Calculated properties

Within GGA-PBEsol, Mg2Zn3S3O2 in P1 is found to have a Hill shear modulus of 31.11 GPa, a VRH-averaged elastic modulus E of 83.59 GPa, a frequency of the highest optical mode at Γ in the computed cell of 515.0 1/cm, an E_mix (ref. Mg2Zn3O5 and Mg2Zn3S5, both C2) of 16.13 meV per atom, a Poisson's ratio from the Hill-averaged bulk and shear moduli of 0.343 and a polycrystalline longitudinal sound velocity of 5.865 km/s. Pb1 Se2 Sr1 in R-3m was studied in LDA, where its electron band mass equals 0.20 m_e.